First-principles data

## Sn₃Mo₃C₄Ge₂ (#156)
LDA results
remark: doubtful: the average over energy may be far from the value at the Fermi level itself, and can even change the other way
electronic DOS in a window of about ±0.4 eV centered on the Fermi energy: 0.397 states/eV per atom